DFT results

B3LYP-D4/C-PCM with no outer waters run on aqueous [Al(SO4)(OH)(H2O)4], octahedral, singlet, ligand bound by 1 sulfuryl O; ligand, in any protonation state: sulfate finished: highest harmonic wavenumber = 3853 cm-1
B3LYP-D4/C-PCM with no outer waters run on [Au(C2O4)(OH)]²⁻(aq), linear, singlet, ligand bound by 1 carboxyl O; ligand, in any protonation state: oxalate finished: highest harmonic wavenumber = 3784 cm-1
B3LYP-D4/C-PCM with no outer waters run on [B(HO2)2(OH)2]− in water, tetrahedral, singlet, ligand bound by 2 O, protonated at O ×2; ligand, in any protonation state: peroxide finished: highest harmonic wavenumber = 3821 cm-1
B3LYP-D4/C-PCM with no outer waters run on [Sc(C4H4O6)(H2O)4]⁺ cation in water, pentagonal bipyramidal, singlet, ligand bound by 1 alcohol OH and 2 carboxyl O, protonated at alcohol O and coordinated alcohol O; ligand, in any protonation state: L-tartrate finished: highest harmonic wavenumber = 3834 cm-1
B3LYP-D4/C-PCM with no outer waters run on neutral complex [Zr(NH2O)(OH)3(H2O)2] in water, distorted pentagonal bipyramidal, singlet, ligand bound by 1 O on N and 1 amine N; ligand, in any protonation state: hydroxylamine finished: highest harmonic wavenumber = 3858 cm-1
B3LYP-D4/C-PCM with no outer waters run on aqueous [Ti(C3H2O4)(OH)3(H2O)]⁻, distorted octahedral, singlet, ligand bound by 2 carboxyl O; ligand, in any protonation state: malonate finished: highest harmonic wavenumber = 3828 cm-1
B3LYP-D4/C-PCM with no outer waters run on [Cr(C2O4)(H2O)4]⁺ cation in water, octahedral, quartet, ligand bound by 2 carboxyl O; ligand, in any protonation state: oxalate finished: highest harmonic wavenumber = 3796 cm-1
B3LYP-D4/C-PCM with no outer waters run on [B(C2H4NO2)(OH)3]− in water, tetrahedral, singlet, ligand bound by 1 amine N; ligand, in any protonation state: glycinate finished: highest harmonic wavenumber = 3821 cm-1